Calculated properties

With Stillinger-Weber (force field), we obtain for Hg3S2Se [P3m1] a G_Hill of 22.19 GPa, a Young's modulus (Voigt–Reuss–Hill average) of 59.50 GPa, an elastic stiffness constant C11 of 94.98 GPa, an elastic stiffness constant C12 of 47.93 GPa, an elastic stiffness constant C13 of 44.20 GPa and an elastic stiffness constant C33 of 97.87 GPa. Calculations on Cd3SeTe2 [I-4m2, #119] ((001) plane strained biaxially by -1.6%) with DFT-PBEsol yield an E_strain of 2.410 meV/atom and a half-trace of the in-plane stress tensor (compression negative) of -0.689 GPa. With DFT-PBE, we obtain for TaTiSi2 [Immm, #71] ((010) plane strained biaxially by +1%) a unit-cell edge length a of 3.607 Å, a b lattice parameter of 4.514 Å, a unit-cell edge length c of 7.595 Å, a crystal density of 7.654 g/cc, an average nearest-neighbor distance ⟨d_NN⟩ of 2.607 Å and a minimum first-shell coordination distance d_min of Si of 2.594 Å. Calculations on YbC6 [P63/mmc, #194] ((0001) plane strained biaxially by -1.5%) with PET-OMat-S (machine-learned potential) yield a mean atomic volume of 9.7 A^3/atom. With DFT-PBE, we obtain for body-centered cubic nickel (remark: doubtful: it includes the strain energy of another functional's geometry) an E − E_fcc of 101.5 meV/atom. With DFT-PBE, we obtain for ScFeLa2O6 [R-3, #148] (uniaxial [0001] strain of +1.5%) (remark: doubtful: the run may have ended in a false, metastable or unconverged electronic or spin state) a density of electronic states g(E) within roughly 0.2 eV on either side of the Fermi level of 0.561 states/eV per atom, a spin polarization near the Fermi level of -100 %, a maximum atom-resolved spin moment of 0.926 μB, an E_strain of 1.465 meV/atom and a σ (uniaxial, tension positive) of 2.690 GPa. With DFT-PBE, we obtain for AlInAsSb [Pmm2, #25] (using the InAlPSb cell parameters) a calculated VBM–CBM gap of 0.22 eV. With DFT-PBEsol, we obtain for SbO2 [P42/mnm] (on the lattice of BiO2) a density of electronic states g(E) within roughly 0.2 eV on either side of the Fermi level of 0.355 states/eV per atom.